TaNb5Co7 (#160) was studied in TASK (remark: doubtful: the cells may be in different spin or electronic states, so their differences needn't come from the stated change), where its electronic DOS in a window of about ±0.4 eV centered on the Fermi energy equals 1.145 states/eV per atom.
An Au_Pd center (next to 4 Ag, 2 Nb and 6 Pd) in NbPd5Ag2 (#139) (1 in every 20 substituted) was studied in vdW-DF3-opt2, where its electronic DOS in a window of about ±0.4 eV centered on the Fermi energy equals 0.500 states/eV per atom.